We ran r2SCAN on YTiGa in No. 129 and found that its unscreened plasma energy of the conduction electrons is 2.87 eV, its minimum unscreened plasma energy over polarizations is 1.87 eV, its lowest plasmon frequency is 14.15 eV, its Q_LSP (−ε′/ε″) at 633 nm is 0.03, its fraction of incident sunlight absorbed by an opaque specimen is 48 % and its T_vis of a 10 nm film is 30 %.

We ran r2SCAN on La3Cu3Al8 in Immm and found that its unscreened plasma energy of the conduction electrons is 2.85 eV, its minimum unscreened plasma energy over polarizations is 2.20 eV, its lowest plasmon frequency is 13.28 eV, its Q_LSP (−ε′/ε″) at 633 nm is 0.01, its fraction of incident sunlight absorbed by an opaque specimen is 40 % and its T_vis of a 10 nm film is 16 %.

We ran r2SCAN+rVV10 on BaAg2Cl6 in No. 71 and found that its unscreened plasma energy of the conduction electrons is 2.57 eV, its minimum unscreened plasma energy over polarizations is 1.68 eV, its lowest plasmon frequency is 2.42 eV, its extent of the optically clear region above the plasmon energy is 2.91 eV, its fraction of incident sunlight absorbed by an opaque specimen is 71 % and its T_vis of a 10 nm film is 77 %.

When Ti6BN3 in No. 11 is calculated with r2SCAN, the unscreened plasma energy of the conduction electrons is 2.17 eV, the minimum unscreened plasma energy over polarizations is 1.37 eV, the lowest plasmon frequency is 15.91 eV, the fraction of incident sunlight absorbed by an opaque specimen is 46 %, the T_vis of a 10 nm film is 26 % and the hyperbolic bandwidth is 0.00 eV.

We ran r2SCAN on MoNiIr2 in No. 59 and found that its unscreened plasma energy of the conduction electrons is 3.92 eV, its minimum unscreened plasma energy over polarizations is 3.22 eV, its fraction of incident sunlight absorbed by an opaque specimen is 35 %, its T_vis of a 10 nm film is 9 %, its hyperbolic bandwidth is 0.00 eV and its absorptive part ε2 of the interband dielectric function averaged from 800 to 2500 nm is 52.

When Y2Co2IrB6 in No. 65 is calculated with r2SCAN, the unscreened plasma energy of the conduction electrons is 2.75 eV, the minimum unscreened plasma energy over polarizations is 2.23 eV, the lowest plasmon frequency is 18.77 eV, the fraction of incident sunlight absorbed by an opaque specimen is 44 %, the T_vis of a 10 nm film is 21 % and the hyperbolic bandwidth is 0.00 eV.

We ran r2SCAN on La4AgIn12 in No. 229 and found that its unscreened plasma energy of the conduction electrons is 3.62 eV, its lowest plasmon frequency is 11.60 eV, its Q_LSP (−ε′/ε″) at 633 nm is 0.76, its fraction of incident sunlight absorbed by an opaque specimen is 30 %, its T_vis of a 10 nm film is 23 % and its absorptive part ε2 of the interband dielectric function averaged from 800 to 2500 nm is 59.

We ran r2SCAN on SrNi2Sn2 in No. 12 and found that its unscreened plasma energy of the conduction electrons is 4.32 eV, its minimum unscreened plasma energy over polarizations is 4.09 eV, its lowest plasmon frequency is 12.60 eV, its Q_LSP (−ε′/ε″) at 633 nm is 0.43, its fraction of incident sunlight absorbed by an opaque specimen is 44 % and its T_vis of a 10 nm film is 42 %.